Relaxed structures from a DFT study of Al on Ti's site next to interstitial H in SrTiO3 (I4/mcm)

They can include metastable forms, forms that only their symmetry keeps from distorting, and reference structures, such as a clean host or a free molecule. Many lattices were held, and may come from another functional. Learned potentials proposed many of the starting structures, and made any amorphous part.

A supercell with the defect (1 Al, 1 H, 78 O, 26 Sr and 25 Ti atoms, charge +1, net moment 1 μB), relaxed in HSE06:
131
Lattice="11.0356 -5.5178 0 8.2767 8.2767 3.913 -2.7588 2.759 11.7386" pbc="T T T"
O 9.71 -4.374 0.184
H 10.458 -5.013 1.71
O 8.244 -2.689 1.93
O 5.602 -0.061 1.932
O 11.094 -0.055 1.932
O 2.721 2.797 1.938
Sr 11.035 -2.641 2.036
Sr 2.747 0.011 2.012
Sr 8.234 0.015 2.02
Sr 5.472 2.756 1.993
O 9.689 -4.17 3.729
O 4.146 1.365 3.815
O 9.654 1.369 3.84
O 15.19 1.371 3.839
O 9.658 6.891 3.772
O 4.182 -1.384 3.9
O 9.711 -1.391 3.905
O 1.39 1.406 3.929
O 12.419 1.401 3.869
O 6.887 1.45 3.891
O 4.205 4.129 3.896
O 9.713 4.125 3.893
O 15.204 4.129 3.905
O 6.94 7.06 3.895
Ti 8.235 -2.771 3.967
O 12.47 -1.356 3.965
O 6.957 -1.349 3.983
Ti 5.466 -0.002 3.983
Ti 10.983 0.015 3.987
Ti 2.697 2.731 3.985
Ti 8.229 2.775 3.977
Ti 13.719 2.773 3.97
O 12.452 4.156 3.977
O 6.99 4.259 3.958
Ti 5.427 5.501 3.971
Ti 10.962 5.537 3.976
O 8.381 -2.853 5.829
O 5.487 0.067 5.848
O 11.031 0.068 5.848
O 8.333 2.729 5.848
O 10.993 5.596 5.845
O 8.445 8.193 5.823
Sr 11.006 -2.743 5.929
Sr 2.749 -0.003 5.934
Sr 8.246 0.002 5.91
Sr 13.745 -0.004 5.922
O 2.854 2.711 5.855
O 13.835 2.698 5.851
Sr 16.378 2.726 5.931
Sr 5.489 2.75 5.93
Sr 10.996 2.773 5.918
Sr 8.229 5.53 5.922
Sr 13.741 5.525 5.923
O 5.498 5.583 5.851
O 6.932 -1.39 7.699
O 1.406 4.129 7.744
O 12.419 4.134 7.739
O 9.688 -1.366 7.775
O 1.419 1.375 7.807
O 6.935 1.372 7.814
O 12.447 1.377 7.824
O 4.164 4.148 7.81
O 6.911 4.127 7.753
O 9.664 4.165 7.806
O 15.181 4.16 7.795
O 6.94 6.891 7.816
Ti 8.225 -2.768 7.88
Ti 5.48 -0.018 7.903
Ti 10.982 0.001 7.89
O 4.186 1.374 7.913
O 9.692 1.392 7.875
O 15.203 1.39 7.887
Ti 2.712 2.756 7.889
Ti 8.217 2.76 7.885
Ti 13.718 2.76 7.897
Ti 5.463 5.514 7.892
Ti 10.977 5.517 7.899
O 9.692 6.931 7.892
Ti 8.222 8.262 7.965
O 8.279 -2.677 9.744
O 5.638 -0.117 9.774
O 11.103 -0.052 9.763
Sr 2.723 -0.001 9.829
Sr 8.26 0.004 9.801
Sr 0.001 2.761 9.788
O 2.735 2.813 9.764
Sr 5.483 2.767 9.818
O 8.253 2.799 9.765
Sr 10.996 2.757 9.834
O 13.764 2.818 9.767
Sr 2.718 5.522 9.828
O 5.587 5.471 9.767
Sr 8.237 5.496 9.841
O 11.103 5.466 9.76
Sr 13.764 5.515 9.83
Sr 5.458 8.271 9.836
O 8.221 8.347 9.777
O 4.192 1.362 11.631
Al -2.635 2.732 11.588
O 9.683 6.894 11.635
O 9.666 -1.397 11.696
O 6.982 1.272 11.719
O 1.408 1.386 11.714
O 9.699 1.379 11.663
O 12.45 1.376 11.734
O 4.158 4.139 11.721
O 9.668 4.137 11.724
O 15.21 4.141 11.721
O 4.167 6.895 11.661
O 6.933 6.882 11.728
O 12.442 6.898 11.714
Ti 5.439 0.014 11.809
Ti 10.948 -0.023 11.796
Ti 2.692 2.772 11.802
Ti 8.225 2.753 11.795
Ti 13.723 2.752 11.807
O 1.406 4.132 11.801
O 6.898 4.083 11.786
O 12.433 4.135 11.794
Ti 5.449 5.516 11.797
Ti 10.978 5.522 11.802
Ti 8.229 8.266 11.829
O 6.936 9.65 11.811
O 13.873 2.735 13.684
Sr 10.992 2.763 13.737
Sr 8.233 5.512 13.743
Sr 13.764 5.507 13.743
O 5.495 5.569 13.674
O 11.003 5.576 13.671
O 8.368 8.212 13.675
Sr 5.485 8.256 13.699
